At the HSE level, the neutral Br self-interstitial (Br_{i}) in Li5NBr2 in Immm (cell size N_atoms = 40) shows a calculated occupied-unoccupied gap of 1.609 eV, a total spin magnetic moment of the cell of 1 μB and a maximum local spin moment of 0.686 μB.
According to DFT-LDA, a substitutional Re impurity at the Ru site (ReRu) in FeSi-type ruthenium monosilicide in P213 (1 in every 16 substituted) has a calculated occupied-unoccupied gap of 0.000 eV.
At the HSE level, a substitutional N impurity at the O site (NO) (5-fold site) in sodium monouranate in Pbam (N doping level: 3.12%) shows a calculated occupied-unoccupied gap of 1.942 eV, a total spin magnetic moment of the cell of 1 μB and a maximum local spin moment of 0.513 μB.
According to DD-r2SCANH, a substitutional In impurity at the Ta site (InTa) in lanthanum tantalate in Cmc21 (1 in every 4 substituted) has a calculated occupied-unoccupied gap of 2.982 eV, a total spin magnetic moment of the cell of 2 μB and a maximum local spin moment of 0.857 μB.
According to rVV10, the neutral Hf vacancy (VHf) (next to 6 Se) in Hf3Zr2S6Se4 in P3m1 (cell size N_atoms = 45) (remark: doubtful: the moment doesn't fit the electron count, so bands are partly filled on this k-mesh) has a calculated occupied-unoccupied gap of 0.000 eV.
At the HSE level, Al5P2As3 in C2 shows a calculated occupied-unoccupied gap of 2.164 eV.
At the GGA-PBEsol level, Cd4Hg3S5Se2 in Cm shows a calculated occupied-unoccupied gap of 0.000 eV.
According to r2SCAN+D3(BJ), neutral Cu in an interstitial position (Cu_{i}) in In4P2AsSb in Cm (cell size N_atoms = 32) has a calculated occupied-unoccupied gap of 0.000 eV.
According to r2SCAN+D3(BJ)-ATM, Sn substituting for As (site 5 of 7) in In7GaPAs7 in P1 (1 in 14) has a calculated occupied-unoccupied gap of 0.000 eV.
At the rVV10 level, Ni substituting for Cr in CrGaSe3 in Cc (1 in 6) shows a calculated occupied-unoccupied gap of 0.029 eV.
According to LDA+U, the neutral vanadium vacancy (Vac_{V}) in a sheet of MgV2O2F8 (cell size N_atoms = 26) has a calculated occupied-unoccupied gap of 0.063 eV.
According to HSE, a substitutional As impurity at the P site (AsP) in In3N2P in Cc (1 in every 6 substituted) has a calculated occupied-unoccupied gap of 0.172 eV.
At the HSE level, a substitutional Li impurity at the Cu site (LiCu) (site 2 of 2) in copper(II) tantalate in Immm (1 in every 4 substituted) shows a calculated occupied-unoccupied gap of 1.718 eV, a total spin magnetic moment of the cell of 2 μB and a maximum local spin moment of 0.757 μB.
According to HSE, a substitutional vanadium impurity at the Mo site in Hg2Mo2O7 in P2/c (1 in every 8 substituted) has a calculated occupied-unoccupied gap of 0.000 eV.
According to r²SCAN, the neutral N vacancy (VN) (site 2 of 3) in In8N3P2As3 in Pm (cell size N_atoms = 32) has a calculated occupied-unoccupied gap of 0.000 eV.
According to HSE, In3Ga2P2Sb3 in Cm has a calculated occupied-unoccupied gap of 0.029 eV.